- InGaZnO4 (amorphous), O atom (bonded to 1 Ga and 3 Zn; 3.02 Å from the defect) at interstitial H (charge -1; as H on metal; nearest metals Zn at 1.6 Å, Ga at 1.8 Å, Ga at 2.7 Å, In at 3.1 Å and Ga at 3.3 Å): DFT (r2SCAN) (remark: such values missed their lab check; a learned potential made the glass; usually not the lowest form at this charge) oxygen-17 quadrupolar coupling C_Q -2.16 MHz, η (EFG) 0.68
- amorphous 2:1:1 indium-gallium-zinc oxide, O atom (bonded to 4 In; 2.90 Å from the defect) at an O vacancy holding one H (charge +1; as H on metal; the missing O was bonded to 2 In and 2 Zn; nearest metals Zn at 2.0 Å, In at 2.2 Å, In at 2.2 Å, Zn at 2.5 Å and Zn at 3.5 Å): HSE06 on r²SCAN geometries (remark: such values missed their lab check; a learned potential made the glass) oxygen-17 quadrupolar coupling C_Q 2.12 MHz
- amorphous Ga-Zn mixed oxide with a molar Ga-to-Zn ratio of 1:2, O atom (bonded to 1 Ga and 3 Zn at 1.86 to 2.21 Å), defect-free, melt-quenched sample 2: r²SCAN with semicore states (remark: such values missed their lab check; a learned potential made the glass) oxygen-17 quadrupolar coupling C_Q 1.81 MHz